Computed values

[r²SCAN+rVV10] C₁₅H₁₀O₆Zn (No. 13): mean Bader basin volume V_Bader of Zn = 9.7 Å3, mean Bader basin volume V_Bader of H = 5.2 Å3, mean Bader basin volume V_Bader of C = 9.8 Å3, mean Bader basin volume V_Bader of O = 16.1 Å3
[r²SCAN] Dy3Au3Sb4 (I-43d): electric field gradient V_zz at Sb = -23.2 ×10²¹ V/m², quadrupole asymmetry parameter for antimony = 0.00, size of the Sb NMR quadrupolar coupling C_Q = 305 MHz, highest ν_NQR(Sb) = 91.4 MHz
[r²SCAN+rVV10] NpSe₄Cl₆ (No. 2): effective valence band density of states (300 K) = 4.2e+20 cm^-3, energy offset ΔE to the next same-spin valence band = 0.00 eV, absolute energy difference between the majority- and minority-spin VBMs = 0.89 eV
[r²SCAN] SiTeS (P21/c): r²SCAN energy gap without spin-orbit interaction = 2.17 eV